DFT results

r2SCAN gives neutral interstitial Ag in Mg5RhAg in #123 (28 atoms/cell) an average DOS within approximately ±0.4 eV of the Fermi level of 0.384 states/eV per atom. SOGGA predicts that the (100) facet of cobalt digermanide (CoGe2) in #12 (3.6 Å thick film) has a work function of 4.1 eV. HSE06 predicts that Sb substituting for Se in Be2SeTe in P-4m2 (1 in 16) has a computed widest band gap in the vicinity of the Fermi level of 1.672 eV, a computed HOMO-LUMO gap of 0.513 eV, a net spin magnetisation per cell of 1 μB and a maximum local spin moment of 0.209 μB. SCAN+rVV10 predicts that a substitutional F impurity at the O site (site 1 of 2) in La6CN2O3 in #12 (16.7% F substitution) has an average DOS within approximately ±0.4 eV of the Fermi level of 0.282 states/eV per atom. r2SCAN predicts that a neutral Hf vacancy (10-fold site) in a sheet of Hf3Se2 (20-atom cell, Hf-rich) has a defect formation energy of 3.7 eV. HSEsol predicts that Ti2VAu in P42/mmc has an average DOS within approximately ±0.4 eV of the Fermi level of 0.673 states/eV per atom. HSE06 gives RuFe2Al3 in #123 a computed bandgap of 0.0 eV. HSE06 predicts that Ir5RhCo8 in C2 has an average DOS within approximately ±0.4 eV of the Fermi level of 0.490 states/eV per atom, a degree of spin polarisation around E_F of -11.86 % and a maximum local spin moment of 2.220 μB. HISS predicts that the (010) surface of RbCdGeAs2 in P-1 (15.6 Å film) has a computed bandgap of 1.7 eV. HSE06 predicts that the neutral Pd vacancy in La3PdGe3 in #44 (35-atom supercell, referenced to the pure elements) (remark: doubtful: it includes the strain energy of another functional's geometry) has a defect formation energy of 2.0 eV. r2SCAN gives Pt4MgGa5 in #8 a density ρ of 11.58 g/cm³, a mean NN distance of 2.554 Å, a length of lattice vector a of 12.95 Å, a lattice constant b of 4.229 Å, a unit-cell edge length c of 7.316 Å and a β (conventional cell) of 124.4 degrees. HSE06 predicts that the (110) facet of MgPdAuZn in #216 (11.1 Å thick film) (remark: doubtful) has an average DOS within approximately ±0.2 eV of the Fermi level of 0.304 states/eV per atom. v2-sregTM predicts that the (100) facet of YCoSb2 in #129 (8.5 Å thick film) has a work function of 4.0 eV. r2SCAN predicts that a substitutional Mg impurity at the Pt site in CoPt3 in #221 (1/24 substitution) has a length of lattice vector a of 3.870 Å, an average bond length at the dopant site (12 nearest neighbors) of 2.733 Å and a volume change per atom of 0.043 %. TM predicts that Mg3IrCu2 in #164 has an average DOS within approximately ±0.4 eV of the Fermi level of 0.321 states/eV per atom. r2SCAN predicts that the (11-20) facet of MoRu4Co in #187 (8.1 Å thick film) has a work function of 4.2 eV.